Simulation summary

amorphous HfO2 film on amorphous Al2O3, Hf atom (bonded to 7 O at 1.99 to 2.50 Å; 2.9 Å from the defect's centre; 1.0 Å into the amorphous HfO2 from the interface) at interstitial H (charge +1; 0.6 Å into the amorphous HfO2 from the interface) in a stack; r²SCAN ΔSCF on HSE06 geometries (remark: atoms' shifts narrowly missed their lab check; one small model of the interface; includes a wider rearrangement of the stack; the frozen core made Hf's shifts 21% too large in test molecules); change in the same atom's Hf 4f binding energy on introducing the defect 0.22 eV
cobalt disilicide (space group Fm-3m, cubic), Ir_Si defect; PBEsol on r²SCAN geometries (remark: not checked against measurements); dissolution energy of Ir with elemental bulk Ir and Si as reference states 1.01 eV
reaction Rh(C2H4)2(acac)* → Rh(C2H4)2* + acac* on Rh(111) precovered with 11.4 Al per nm², 1.57 nm² cell, acac: acetylacetonate; r²SCAN+rVV10//rev-vdW-DF2 (remark: the same calculation in rev-vdW-DF2 missed its lab check on clean surfaces' barriers; the surface itself rearranges; it may split as it lands; the layer has a lower arrangement that the search missed; the search may have missed a lower arrangement of the layer; the slab's lower magnetic state isn't used); activation energy from the adsorbed reactant 0.66 eV
wurtzite aluminum nitride (space group P6_3mc, hexagonal), Li_Al defect, charge 0, spin 1, about Cs symmetry, nucleus: N with 3 Al at 1.83 to 1.86 Å and 1 Li at 1.90 Å, 3.32 Å from the atom with the most spin, mean of 2 alike; DFT-HSE06; principal component of A(¹⁴N) with the smallest absolute value 0.43 MHz; nitrogen-14 hyperfine interaction tensor eigenvalue with the middle absolute value 1.16 MHz; largest-magnitude principal component of the nitrogen-14 hyperfine interaction 6.59 MHz; part of the ¹⁴N hyperfine constant a_iso due to core-electron spin polarization -2.17 MHz
beta-Ga2O3 (space group C2/m), W on Ga's site, charge +1, spin 1, on the Ga site with 6 O at a mean 2.00 Å, about C1 symmetry, nucleus: Ga with 4 O at 1.83 to 1.85 Å, 3.38 Å from the atom with the most spin; r²SCAN on HSE06 geometries (remark: the isotropic part lacks core polarization; in a test radical the isotropic part was over 25% off the all-electron value); A_iso(⁶⁹Ga) 44.3 MHz; b(⁶⁹Ga) (axial hf term, A∥ = a + 2b) 1.45 MHz
Mn adatom on free-standing monolayer 2H-WSe2; rev-vdW-DF2 (remark: not checked against measurements); binding energy of the free neutral atom to the sheet (positive if bound) 0.47 eV
Ga-Zn-O in the amorphous phase (Ga:Zn at. ratio 1:2), Zn atom (bonded to 4 O; 2.21 Å from the defect) at interstitial H (charge -1; as a hydroxyl; nearest metals Zn at 2.2 Å, Zn at 2.4 Å, Zn at 2.4 Å, Zn at 2.5 Å and Zn at 2.6 Å); DFT-r2SCAN (remark: not checked against measurements; a learned potential made the glass; metals trap two of the electrons, and in HSE06 such forms are almost never as stable as charge +1; includes a lasting rearrangement of the glass; without the cell's charged background, about 0.2 eV higher per unit of positive charge; with the core hole its sign may differ); Zn 1s BE shift (initial state only) vs. mean Zn BE of the defect-free film 0.07 eV; initial-state ΔBE(Zn 1s) vs. the same atom without the defect 0.06 eV
HI* → H* + I* on CH3-precovered Ru(0001) (6.9 CH3/nm²), 1.02 nm² cell; harmonic transition-state theory on r²SCAN+rVV10//rev-vdW-DF2 (remark: the same calculation in rev-vdW-DF2 missed its lab check on clean surfaces' barriers; the saddle has no imaginary mode on a rigid slab; the saddle is mainly another motion than the bond's breaking); log₁₀ of the forward rate constant k_f (s⁻¹) at 200 °C 9.1; log₁₀ of the forward rate constant k_f (s⁻¹) at 300 °C 9.5; log₁₀ of the forward rate constant k_f (s⁻¹) at 400 °C 9.8; log10(k_rev/s⁻¹) at 300 °C, per site at unit coverages -9.2
Pca2_1 HfO2 (111) slab in vacuum (10 cation layers), polar axis c, with 4 H2O taken up on each face and 1 × (H⁺ taken off on the positive face and H⁺ added on the negative face) per 45 Å² cell; r²SCAN+rVV10 (remark: not checked against measurements); average M–(μ_2-OH) bond length at the P+ surface 2.17 Å; average Bader charge q_B of OH bridging 2 cations on the positively polarised face -0.69 e; average M–H2O bond length for H2O attached to 1 metal center at the P+ surface 2.28 Å; average Bader charge q_B of H2O attached to 1 cation on the positively polarised face -0.01 e
hydroxylated hexagonal La2O3(0001), with 10.0 OH per nm², surface O atom (bonded to H and 3 La, and to Hf of the adsorbate; donating an H bond to N; 0.2 Å below the adsorbate-free surface's top heavy atom) beside the adsorbed product of the step O-Hf(NEtMe)3* + H2O → O-Hf(NEtMe)2(OH)* + HNEtMe (earlier: Hf(NEtMe)4 binds at O-H and loses NEtMe as HNEtMe), coverage 0.83 per nm²; HSE06 ΔSCF on r²SCAN+rVV10 geometries (remark: its lab check passed, but had no case like this; one of several forms of this termination; the surface is metastable, as it has a lower form; the product may have lower forms; a little less sure, as it converged slowly); O 1s core ionization energy (relative to the vacuum level of the surface with no adsorbate, calibrated using one experimental peak) 533.88 eV
reconstructed amorphous SiO2 with free OH after addition of HF at 5.5 per nm², recoil ejection of SiF2(OH) from the surface, kick along the outward normal to the group SiF2(OH) as a whole, which has 1 Si-O bond to the surface and whose Si lies 1.40 Å below the highest atom, 1.45 nm² cell at 0 K, one trajectory after a recoil of 14.24 eV; r²SCAN molecular dynamics (remark: a learned potential made the glass); largest slab-atom displacement at the moment the ejected SiF2(OH) comes clear 4.55 Å
ordered ZnSe0.25S0.75 (space group P-43m, cubic), Ba_Zn defect, an ordered alloy; DD-RSH-CAM; (1+/0) donor level above the valence band 0.36 eV; (1+/0) donor level below the conduction band 3.35 eV